First-principles data

PBE predicts that layered perovskite RuSr₂O₄ (I4/mmm) ([100] axis strained uniaxially by +1%) has a mean density of states in a window of roughly ±0.2 eV centred on EF of 0.496 states/eV per atom, a spin polarization near the Fermi level of 10.26 %, a maximum local spin moment of 0.277 Bohr magnetons, a strain energy of 0.702 meV/atom and an applied uniaxial stress (σ > 0 for tension) of 1.538 GPa.
PBE gives Mn₄LaRbAs₄ (C2/m) (shear strain of +2.25% between the [010] and [001] directions) (remark: doubtful) a mean density of states in a window of roughly ±0.2 eV centred on EF of 0.227 states/eV per atom.
r2SCAN predicts that CaCu2Ge2 (I4/mmm) (on the lattice of CaCu2Si2) has a mean density of states in a window of roughly ±0.2 eV centred on EF of 0.270 states/eV per atom.
PBEsol predicts that Sn₂Cd₃Pt₃ (Pm) ((001) biaxial strain, ε = -3%) has a mean density of states in a window of roughly ±0.2 eV centred on EF of 0.348 states/eV per atom and a half-trace of the in-plane stress tensor (compression negative) of -2.990 GPa.
LDA gives FeSe₂ (P-3m1) (remark: not the ground state) a mean density of states in a window of roughly ±0.2 eV centred on EF of 1.049 states/eV per atom, a mean carrier speed at the Fermi energy of 2.042 10⁵ m/s, a spin polarization near the Fermi level of -58.04 % and a maximum local spin moment of 1.314 Bohr magnetons.
PW91 gives YSc₂N₃ (P-3m1) (using the Sc₂InN₃ cell parameters) a mean density of states in a window of roughly ±0.2 eV centred on EF of 0.027 states/eV per atom.
r2SCAN gives ReMoSe₄ (P-6m2) (using the MoReS₄ cell parameters) (remark: doubtful) a mean density of states in a window of roughly ±0.2 eV centred on EF of 0.490 states/eV per atom.
PBE predicts that TaZrSi₂ (R-3m) has a mean density of states in a window of roughly ±0.2 eV centred on EF of 0.586 states/eV per atom, a mean carrier speed at the Fermi energy of 4.244 10⁵ m/s, a GH of 56.82 GPa, a Hill-averaged Young's modulus of 149.5 GPa, an elastic constant C11 of 212.2 GPa and an elastic constant C12 of 76.73 GPa.
r2SCAN gives TaZrPb₂O₆ (P4/mmm) ((001)-plane biaxial strain: -2.25%, cell clamped out of plane) a mean density of states in a window of roughly ±0.2 eV centred on EF of 0.422 states/eV per atom, a strain energy of 22.01 meV/atom and a half-trace of the in-plane stress tensor (compression negative) of -11.50 GPa.
As measured, unstrained FeCo (Pm-3m) has an ordered moment of 2.9 μB (for Fe). PBEsol predicts that B2 FeCo ([111] axis strained uniaxially by +1%) has a mean density of states in a window of roughly ±0.2 eV centred on EF of 0.756 states/eV per atom, a mean carrier speed at the Fermi energy of 3.708 10⁵ m/s, a spin polarization near the Fermi level of -59.14 %, a maximum local spin moment of 2.721 Bohr magnetons, a strain energy of 1.074 meV/atom and an applied uniaxial stress (σ > 0 for tension) of 3.398 GPa.
LDA gives Ni₂YLaS₆ (P4/mmm) a mean density of states in a window of roughly ±0.2 eV centred on EF of 0.566 states/eV per atom.
rVV10 gives WTaCN (Pmm2) a mean density of states in a window of roughly ±0.2 eV centred on EF of 0.122 states/eV per atom.